{"compound": "zinc cadmium telluride (ZnCd3Te4)", "space_group": "P-43m", "method": "HSE06 hybrid DFT", "remark": "doubtful: it includes the strain energy of another functional's geometry", "excess enthalpy over a mechanical mixture of F-43m CdTe and F-43m ZnTe [meV/atom]": 6.494}
{"compound": "zinc cadmium telluride (ZnCdTe2)", "space_group": "P-4m2", "method": "PET-OMat-S+D3(BJ) (machine-learned potential)", "excess enthalpy over a mechanical mixture of F-43m CdTe and F-43m ZnTe [meV/atom]": 8.804}